First-principles data

crystal, case, method, remark, lower bound on log10 of the TiN(100):SiO2 uptake-rate ratio at 150 °C, lower bound on log10 of the TiN(100):SiO2 uptake-rate ratio at 250 °C, lower bound on log10 of the TiN(100):SiO2 uptake-rate ratio at 350 °C, upper limit of the common logarithm of the ratio of the uptake rate on the (100) surface of TiN to that on SiO2 at 150 °C, upper limit of the common logarithm of the ratio of the uptake rate on the (100) surface of TiN to that on SiO2 at 250 °C, upper limit of the common logarithm of the ratio of the uptake rate on the (100) surface of TiN to that on SiO2 at 350 °C
bare TiN(100) versus amorphous SiO2 with 4.1 OH per nm², "initial uptake of bis(ethylbenzene)molybdenum after the inhibitor aniline (100 Pa; a full layer wherever it stays), precursor gas at 10 Pa", transition-state theory on optB88-vdW//r2SCAN+rVV10 (no better than guessing on published processes), "r2SCAN+rVV10 missed its lab check on sticking probabilities; first steps on ideal surfaces, not a film's selectivity; one patch of a glass that a learned potential made; the limits are for a further step that takes 1 s or no time; the slab has a lower form; this approach missed its lab check on selectivity; uptake on SiO2 is rough; uptake on TiN(100) may be too low", -46.7, -36.8, -30.9, -43.5, -32.5, -25.1